DFT results

Within GGA-PBEsol, rhombohedral Zn3InGaO6 [R3m] (under 12 GPa) is found to have a unit cell dimension a of 3.223 Å, a c-axis lattice parameter of 40.58 Å, a crystallographic density Dx of 6.505 g/cm³, a mean nearest-neighbor separation of 1.932 Å, a distance from indium to the closest atom in its first coordination shell of 2.145 Å and a first-shell In bond distance (max.) of 2.151 Å.

SrNi5P3 [Cmcm] was studied in GGA-PBE, where its unit cell dimension a equals 3.611 Å, its b lattice parameter equals 11.75 Å and its c-axis lattice parameter equals 11.58 Å.

ScCuS2 [P3m1] (-2.4% uniaxial strain along [0001]) was studied in GGA-PBEsol, where its unit cell dimension a equals 3.728 Å, its c-axis lattice parameter equals 5.775 Å, its crystallographic density Dx equals 4.125 g/cm³, its mean nearest-neighbor separation equals 2.311 Å, its distance from sulfur to the closest atom in its first coordination shell equals 2.228 Å and its first-shell S bond distance (max.) equals 2.520 Å. Experiment gives unstrained ScCuS2 (trigonal, P3m1) a = 3.729, c = 6.099 Å.

Within GGA-PBE, tetragonal Li2FeTe2 [P-4m2] ((001) plane strained biaxially by -1%) (remark: not the ground state) is found to have a unit cell dimension a of 4.365 Å, a c-axis lattice parameter of 6.725 Å, a crystallographic density Dx of 4.210 g/cm³, a mean nearest-neighbor separation of 2.722 Å, a distance from lithium to the closest atom in its first coordination shell of 2.700 Å and a first-shell Li bond distance (max.) of 2.812 Å.